Computed values

Compound & Symmetry & Functional & Formation energy [eV/atom] \\
\hline
Mg2SnPBr3 & P-3m1 & r²SCAN+rVV10 & -1.19 \\